PBEsol run on HfTaW2Si4C8 (Cm) finished: mean distance from Hf to its 4 nearest neighbours = 2.120 Å, mean distance from Ta to its 4 nearest neighbours = 2.056 Å
HSE06 run on BaSrHfS4 (P21/m) finished: mean distance from Hf to its 4 nearest neighbours = 2.362 Å